DFT results

crystal & system & functional & remark & result \\
\hline
amorphous TiO₂ surface bearing 4.1 OH groups per nm² & reaction O-H* + Ti(NMe2)4 → O-Ti(NMe2)3* + HNMe2 (Ti(NMe2)4 = tetrakis(dimethylamido)titanium) at a full inhibitor layer of (dimethylamino)trimethylsilane (bound by SiMe3(NMe2) + H* → SiC3H9* + C2H7N; 3.4 per nm²), less one molecule per cell,, slab cell with a surface area of 1.46 nm² & optB88-vdW//r2SCAN+rVV10 & not checked against measurements; one patch of a glass that a learned potential made & energy of the transition state with respect to the separated reactants -1.14 eV; ΔE_rxn (separated reactants → adsorbed products) -1.86 eV; ΔE, separated reactants → separated products -1.60 eV \\
a-InGaZnO₄ cooled at a rate of 3 × 10¹² K/s & Ga atom (bonded to 5 O; 2.63 Å from the defect) at interstitial H (charge -1; as a hydroxyl; nearest metals Ga at 2.4 Å, Ga at 2.5 Å, Zn at 2.5 Å, Ga at 2.6 Å and In at 2.7 Å) & DFT-r2SCAN & such values missed their lab check; a learned potential made the glass; metals trap two of the electrons, and in HSE06 such forms are almost never as stable as charge +1; includes a lasting rearrangement of the glass & gallium-71 quadrupolar coupling C_Q -8.3 MHz; quadrupolar asymmetry parameter ηQ 0.76 \\